Calculated properties

amorphous SiO2 with 4.1 OH/nm², band of the rock of CH3 bonded to C (2 modes per cell) at the reacting site after the step O-H* + SiMe3(NEt2) → O-SiMe2(NEt2)* + CH4, supercell cross-section 1.5 nm² by PBEsol (remark: not checked against measurements; one small patch, and a learned potential made the glass; the product may have lower forms; rough, from few k-points) → total in-plane IR intensity per cell (both components added) 36 km/mol
clean Si(001)-(2×1) surface, band of the Ge-Si stretch of SiH3 bonded to Ge (one mode per cell) at the reacting site after the step SiH4(g) → SiH3* + H* (at neighbouring atoms of two dimers in one row (bare Si and bare Ge)), supercell cross-section 2.4 nm² by r2SCAN+rVV10 (remark: not checked against measurements; the product may have lower forms) → integrated IR absorption intensity per cell, polarised along the surface normal 0.0 km/mol